First-principles data

With r2SCAN, we obtain for D022 VPd3 a formation energy of -0.28 eV per atom.